Computed values

When PtNi₈La₂Si in Immm, orthorhombic is calculated with r2SCAN, the calculated band gap is 0.00 eV.